Calculated properties

When an unsupported (010) nanosheet comprising 6 cationic layers of antipolar Pbca-ZrO2 (H2O adsorbed on both surfaces at 5 per 51 Å² each, indexed to lattice parameters 10.1, 5.3 and 5.1 Å) is calculated with one-shot HSE06 on r2SCAN+rVV10 orbitals and geometries (remark: this method missed its lab check; some molecules are loosely bound and turn easily; sensitive to the arrangement of H; the k-mesh can miss a band edge), the ionisation energy (from the bulk band edge, mean of both faces) is 7.38 eV.
When a free-standing (100) film of 4 cation layers cut from polar orthorhombic (Pca21) HfO2 (polar axis c, in-plane lattice relaxed, with areas as cut, bare) is calculated with r2SCAN+rVV10 (remark: not checked against measurements; the film left that phase as it relaxed, and what it became depends on the search; the k-mesh can miss a band edge), the ionisation energy (mean of both faces) is 8.57 eV, the electron affinity (mean of both faces) is 3.77 eV and the computed band gap (counting any surface states) is 4.79 eV.